Simulation summary

| Formula | Symmetry | Method | Bulk modulus B_0 [GPa] |
|---|---|---|---|
| CaYAu2Ga4 | Amm2, #38 | PET-OMat-S (machine-learned potential) | 73 |
| V4AuC2P | P-6m2, #187 | DFT (PBEsol) | 223 |
| Au2ZnSnSeTe3 | Cm | DFT (PBEsol) | 54 |
| Au2In3Sb | P-4m2, #115 | DFT (PBEsol) | 74 |